{"formula": "NdYCl3", "sg": "C2/m, #12", "xc": "HSE06 hybrid DFT", "remark": "4f levels left out", "computed least direct gap [eV]": 1.20}
{"formula": "Mg2CdTeSe2", "sg": "Cmc21, #36", "xc": "HSE06 hybrid DFT", "computed least direct gap [eV]": 2.82, "computed band gap with spin-orbit coupling [eV]": 2.63, "computed least direct gap with spin-orbit coupling [eV]": 2.63}
{"formula": "C5H3ClCuNS", "sg": "P21/c, #14", "xc": "HSE06 hybrid DFT", "computed least direct gap [eV]": 2.27, "computed band gap with spin-orbit coupling [eV]": 2.26}
{"formula": "RbCeSe2", "sg": "P63/mmc, #194", "xc": "HSE06 hybrid DFT", "computed least direct gap [eV]": 3.08}
{"formula": "NaFe3O5", "sg": "Pnnm", "xc": "HSE06 hybrid DFT", "computed least direct gap [eV]": 2.48}
{"formula": "AgScS2", "sg": "C2/m", "xc": "r2SCAN meta-GGA", "computed least direct gap [eV]": 1.69}
{"formula": "Au2Al2Se3S", "sg": "C2, #5", "xc": "HSE06 hybrid DFT", "computed least direct gap [eV]": 3.02, "computed band gap with spin-orbit coupling [eV]": 2.60, "computed least direct gap with spin-orbit coupling [eV]": 2.90}
{"formula": "SrIrCl6", "sg": "C2/c, #15", "xc": "HSE06 hybrid DFT", "computed least direct gap [eV]": 0.87}
{"formula": "CoSn2V3(PO4)6", "sg": "P1", "xc": "r2SCAN+U", "computed least direct gap [eV]": 0.90, "computed band gap with spin-orbit coupling [eV]": 0.87}
{"formula": "Rb2MnFeH6", "sg": "P-3m1, #164", "xc": "HSE06 hybrid DFT", "computed least direct gap [eV]": 3.09}
{"formula": "CsFePuCl6", "sg": "C2", "xc": "HSE06 hybrid DFT", "computed least direct gap [eV]": 3.45}
{"formula": "Sr2InWO6", "sg": "P21/c, #14", "xc": "HSE06 hybrid DFT", "computed least direct gap [eV]": 1.56}
{"formula": "FeWCl5", "sg": "C2/c, #15", "xc": "HSE06 hybrid DFT", "computed least direct gap [eV]": 2.97}
{"formula": "LiTlCdTe2", "sg": "C2/m, #12", "xc": "HSE06 hybrid DFT", "computed least direct gap [eV]": 2.07, "computed band gap with spin-orbit coupling [eV]": 1.74, "computed least direct gap with spin-orbit coupling [eV]": 1.86}
{"formula": "römerite (Fe3(SO4)4·14H2O)", "xc": "HSE06 hybrid DFT", "computed least direct gap [eV]": 0.35}
{"formula": "LiMgHgBi", "sg": "F-43m, #216", "xc": "HSE06 hybrid DFT", "computed least direct gap [eV]": 0.14, "computed band gap with spin-orbit coupling [eV]": 0.00}